First-principles data

Formula & Symmetry & Case & Functional & Remark & Magnetic moment [μB/atom] \\
\hline
(001) GdLuO$_3$ surface & Pnma, no. 62 & thickness t = 8.4 Å & HSE06 hybrid DFT & - & 1.40 \\
GdCoC$_2$ & Cc, no. 9 & - & r2SCAN meta-GGA & - & 1.75 \\
FeGeOSe & Pca2$_1$, no. 29 & 2D slab, 2 layers thick & HSE06 hybrid DFT & not the ground state & 1.00 \\
AmCl3 & P63/m & (0001) surface, 8.2 Å film & GAM & - & 1.50 \\
Cs$_2$TlVF$_6$ & - & (110) slab, thickness ≈ 13 Å, Br substituted for the outermost F & r2SCAN meta-GGA & - & 0.20 \\
UPt$_2$Sn & P6$_3$/mmc, no. 194 & - & DFT (PBEsol) & - & 0.34 \\
AmI2 & P21/c & - & r2SCAN meta-GGA & - & 2.33 \\
Sr$_2$La$_2$CoTe$_2$O$_{12}$ & R-3, no. 148 & - & HSE06 hybrid DFT & doubtful: two programs disagree under PBEsol & 0.16 \\
(100) PbFCl-type NdSeF surface & - & thickness t = 4.0 Å & HSE06 hybrid DFT & - & 1.00 \\
(010) Mn$_3$Ga$_2$Al surface & Cmmm, no. 65 & thickness t = 11.4 Å & DFT (PBEsol) & - & 1.25 \\
Co3In2O8 & C2/m & (110) surface, 4.9 Å film & DFT (PBEsol) & - & 0.38 \\
Cs$_2$LiFeCl$_6$ & - & (110) slab, around 14 Å in thickness & DFT (PBEsol) & not the ground state & 0.50 \\
NiCu4 & - & (110) film, about 8 Å thick ({210} on the underlying cubic axes), with Co for the outermost Cu & DFT (PBEsol) & - & 0.50 \\
NiPd5Fe2 & I4/mmm & - & HSE06 hybrid DFT & - & 1.24 \\
(10-10) EuCdSn surface & P6$_3$mc, no. 186 & thickness t = 4.2 Å & LDA+U+SOC & - & 2.36 \\
Co$_2$PdNi$_4$ & R3m, no. 160 & - & r2SCAN meta-GGA & - & 0.97 \\